r2SCAN predicts that tetragonal intermetallic VPt2Al3 (P4/mmm, No. 123) has a net spin moment of 0.0 μB per atom.